DFT results

low-density amorphous structure of InGaZnO$_4$ at 4.75 grams per cubic centimetre, O atom (neighbours Ga at 1.84 Å (which has 4 O), Zn at 1.88 Å (3 O), In at 2.12 Å (5 O); 2.65 Å from the defect) at interstitial H (charge 0; as H on metal; nearest metals Zn at 1.6 Å, Ga at 3.5 Å, Ga at 4.1 Å, Ga at 4.2 Å and In at 4.4 Å) | r2SCAN (remark: a learned potential made the glass; this form is never the stable one in HSE06) | net s spin on the atom (in its PAW sphere) 0.005 electrons | net p spin on the atom (in its PAW sphere) 0.151 electrons
amorphous In-Ga-Zn oxide (In:Ga:Zn = 4:1:1), O atom (neighbours Ga at 1.84 Å (which has 4 O), Ga at 1.97 Å (4 O), In at 2.15 Å (5 O), Zn at 2.43 Å (4 O); 2.61 Å from the defect) at interstitial H (charge 0; as H on metal; nearest metals Zn at 1.8 Å, Zn at 2.3 Å, Zn at 2.3 Å, Ga at 2.3 Å and Ga at 2.5 Å) | LAK on r2SCAN geometries (remark: a learned potential made the glass; the structure isn't a minimum in HSE06; this form is never the stable one in HSE06) | net s spin on the atom (in its PAW sphere) 0.003 electrons | net p spin on the atom (in its PAW sphere) 0.050 electrons
amorphous In-Ga-Zn oxide (In:Ga:Zn = 5:1:6), In atom (neighbours O at 2.10, 2.11, 2.12, 2.14 and 2.18 Å; nearest metal Zn at 2.96 Å; 4.4 Å from the defect) at an O vacancy (charge +1; the missing O was bonded to 1 In and 3 Zn; nearest metals Zn at 1.8 Å, In at 2.0 Å, Zn at 2.5 Å, Zn at 2.8 Å and Zn at 3.7 Å) | HSE06 on r2SCAN geometries (remark: a learned potential made the glass; it may ionize in a larger cell; this form is never the stable one in HSE06) | net s spin on the atom (in its PAW sphere) 0.002 electrons | net p spin on the atom (in its PAW sphere) 0.000 electrons | net d spin on the atom (in its PAW sphere) 0.000 electrons
amorphous indium gallium zinc oxide with an atomic ratio of In:Ga:Zn = 1:3:2, Ga atom (neighbours O at 1.86, 1.86 and 1.89 Å; nearest metal Ga at 3.08 Å; 1.73 Å from the defect) with the most spin in its sphere at an O vacancy (charge +1; the missing O was bonded to 1 In, 1 Ga and 1 Zn; nearest metals Ga at 1.7 Å, Zn at 2.0 Å, In at 2.5 Å, Ga at 3.1 Å and In at 3.5 Å) | r2SCAN (remark: a learned potential made the glass; this form is never the stable one in HSE06) | net s spin on the atom (in its PAW sphere) 0.079 electrons | net p spin on the atom (in its PAW sphere) 0.087 electrons | net d spin on the atom (in its PAW sphere) 0.013 electrons
amorphous indium gallium zinc oxide with an atomic ratio of In:Ga:Zn = 1:1:2, Ga atom (neighbours O at 1.88, 1.89, 1.91 and 2.00 Å; nearest metal Zn at 2.77 Å; 1.77 Å from the defect) with the most spin in its sphere at an O vacancy (charge +1; the missing O was bonded to 2 In and 1 Ga; nearest metals Ga at 1.8 Å, In at 2.2 Å, In at 2.2 Å, Ga at 3.3 Å and Ga at 3.5 Å) | LAK on r2SCAN geometries (remark: a learned potential made the glass; it may ionize in a larger cell; this form is never the stable one in HSE06) | net s spin on the atom (in its PAW sphere) 0.039 electrons | net p spin on the atom (in its PAW sphere) 0.047 electrons | net d spin on the atom (in its PAW sphere) 0.010 electrons
amorphous In-Ga-Zn oxide (In:Ga:Zn = 2:1:1), O atom (neighbours Ga at 1.88 Å (which has 2 O), Zn at 2.04 Å (4 O), Zn at 2.19 Å (5 O), In at 2.29 Å (6 O); 3.13 Å from the defect) at an O vacancy holding one H (charge 0; as H on metal; the missing O was bonded to 1 In, 1 Ga and 1 Zn; nearest metals Zn at 2.0 Å, Ga at 2.2 Å, In at 2.2 Å, Ga at 3.0 Å and Zn at 3.5 Å) | LAK on r2SCAN geometries (remark: a learned potential made the glass; the structure isn't a minimum in HSE06; it may ionize in a larger cell; this form is never the stable one in HSE06) | net s spin on the atom (in its PAW sphere) 0.009 electrons | net p spin on the atom (in its PAW sphere) 0.098 electrons
amorphous indium gallium zinc oxide with an atomic ratio of In:Ga:Zn = 2:1:2, O atom (neighbours Ga at 1.87 Å (which has 5 O), Zn at 1.92 Å (4 O), Zn at 1.98 Å (5 O); 3.32 Å from the defect) at an O vacancy (charge +1; the missing O was bonded to 1 In and 3 Zn; nearest metals In at 2.2 Å, Zn at 2.2 Å, Zn at 2.3 Å, Zn at 2.5 Å and Zn at 3.7 Å) | r2SCAN (remark: a learned potential made the glass; it may ionize in a larger cell; this form is never the stable one in HSE06) | net s spin on the atom (in its PAW sphere) 0.005 electrons | net p spin on the atom (in its PAW sphere) 0.028 electrons
gallium zinc oxide (amorphous, 1 Ga per 1 Zn), Zn atom (neighbours O at 1.99, 2.00, 2.02, 2.26 and 2.35 Å; nearest metal Ga at 2.87 Å; 4.2 Å from the defect) at an O vacancy (charge +1; the missing O was bonded to 1 Ga and 2 Zn; nearest metals Ga at 1.5 Å, Zn at 2.1 Å, Zn at 2.2 Å, Ga at 2.9 Å and Ga at 3.2 Å) | LAK on r2SCAN geometries (remark: a learned potential made the glass; this form is never the stable one in HSE06) | net s spin on the atom (in its PAW sphere) 0.002 electrons | net p spin on the atom (in its PAW sphere) 0.001 electrons | net d spin on the atom (in its PAW sphere) 0.002 electrons